Calculated properties

Si, indium–sulfur defect pair (In_Si–S_Si), q = 0, S = 1/2, approximately C_3v symmetry
functional: PBEsol on HSE06 geometries
remark: probably depends on the cell's size
net spin on all the In atoms: 0.02 electrons
net spin on all the S atoms: 0.04 electrons
net spin on all the Si atoms: 0.94 electrons

InP, sulfur–vacancy defect pair (S_P–v_P), q = +1, S = 1/2, approximately C1 symmetry
functional: r²SCAN on HSE06 geometries
remark: this charge is never the stable one
net spin on all the In atoms: 0.64 electrons
net spin on all the P atoms: 0.34 electrons
net spin on all the S atoms: 0.02 electrons